First-principles data

formula & case & method & remark & isotropic ¹¹⁵In hyperfine coupling [MHz] & principal ¹¹⁵In hyperfine value (smallest in size) [MHz] & principal ¹¹⁵In hyperfine value (middle in size) [MHz] & principal ¹¹⁵In hyperfine value (largest in size) [MHz] \\
\hline
amorphous In-Ga mixed oxide with a molar In-to-Ga ratio of 1:5 & In atom (neighbours O at 2.14, 2.16, 2.18, 2.20 and 2.25 Å; nearest metal Ga at 2.96 Å; 2.13 Å from the defect) with the most spin in its sphere at an O vacancy (charge +1; the missing O was bonded to 1 In and 2 Ga; nearest metals Ga at 2.1 Å, In at 2.1 Å, Ga at 2.6 Å, Ga at 2.9 Å and Ga at 3.4 Å) & r²SCAN & not checked against measurements; a learned potential made the glass; it may ionize in a larger cell; this method's Ga and In couplings were 30 to 70% too small in two measured radicals; the isotropic part lacks core polarization; this form is never the stable one in HSE06 & 2830 & 2789 & 2791 & 2912 \\